r²SCAN+rVV10 run on Ba5VN5 (space group C2/m) finished: calculated E_gap = 0.00 eV
r2SCAN run on Na3Mg2IrO6 (space group C2/m) finished: calculated E_gap = 0.28 eV
HSE06 run on C6H6AgNO3S (space group P2_1/c) finished: calculated E_gap = 4.22 eV
HSE06 run on BiCr2IrO8 (space group Cmmm) finished: calculated E_gap = 0.64 eV
HSE06 run on CaZnAsF (space group P4/nmm) finished: calculated E_gap = 1.94 eV
HSE06 run on Pb4CdTe5 (space group I4/mmm) finished: calculated E_gap = 0.64 eV
HSE06 run on CsRbPd2O4 (space group Amm2) finished: calculated E_gap = 0.33 eV
HSE06 run on MgV6O15 (space group Cm) finished: calculated E_gap = 0.00 eV